Simulation summary

orthorhombic CsSmMgTe$_{3}$ (Cmcm, No. 63) was studied in r2SCAN+rVV10, where its electron effective mass equals 0.55 mₑ. trigonal AgHgNpCl$_{6}$ (P312, No. 149) was studied in r2SCAN+rVV10, where its electron effective mass equals 0.47 mₑ. Within r2SCAN+U, triclinic AlTiW$_{2}$O$_{8}$ (P$\bar{1}$, No. 2) is found to have an electron effective mass of 3.70 mₑ. Within r2SCAN+rVV10, orthorhombic KNaAs$_{3}$ (Fmmm, No. 69) is found to have an electron effective mass of 0.34 mₑ. Within r2SCAN, LaPmO2Cl2 (P4mm) is found to have an electron effective mass of 0.81 mₑ. Within r2SCAN, monoclinic CeZrN$_{2}$Te (P2$_{1}$/m, No. 11) is found to have an electron effective mass of 14.00 mₑ. Within r2SCAN+rVV10, Ca2YGaTe5 (Cmc21) is found to have an electron effective mass of 0.28 mₑ. Within r2SCAN+rVV10, orthorhombic ZrTe$_{6}$Cl$_{6}$ (Pbcm, No. 57) is found to have an electron effective mass of 1.60 mₑ. triclinic V$_{2}$O$_{3}$ (P$\bar{1}$, No. 2) was studied in r2SCAN+U, where its electron effective mass equals 6.70 mₑ. triclinic C$_{4}$H$_{10}$N$_{8}$O$_{6}$Sr (P$\bar{1}$, No. 2) was studied in r2SCAN+rVV10, where its electron effective mass equals 15.00 mₑ. Within r2SCAN+U+rVV10, tetragonal Cs$_{3}$W$_{2}$NCl$_{10}$ (I4/mmm, No. 139) is found to have an electron effective mass of 2.40 mₑ. Within r2SCAN, monoclinic SmPO$_{4}$ (P2$_{1}$/c, No. 14) is found to have an electron effective mass of 1.40 mₑ.